compound & space group & system & functional & remark & result \\
\hline
YIn$_{7}$ & Fm$\bar{3}$m & neutral In$_{Y}$ center, in the yttrium-rich limit, using a cell of 32 atoms & hybrid DFT (HSE06) & doubtful: it includes the strain energy of another functional's geometry & defect formation energy 2.4 eV \\
SrGa2B2O7 & R32 & Ge substituting for Ga, 25% Ge & hybrid DFT (HSE06) & doubtful: the moment doesn't fit the electron count, so bands are partly filled on this k-mesh & computed widest gap near the Fermi level 3.326 eV; computed gap between filled and empty levels 0.000 eV; net spin moment of the cell 0.777 μB; largest spin moment on one atom 0.233 μB \\
SrIrCoSi$_{2}$ & I$\bar{4}$m2 & - & SevenNet-0 (machine-learned potential) & - & lowest optical phonon at the zone centre (negative if imaginary) 95.06 cm⁻¹ \\
BaAg$_{2}$F$_{12}$ & P$\bar{4}$m2 & - & HSE06+D3 & - & computed band gap 3.3 eV \\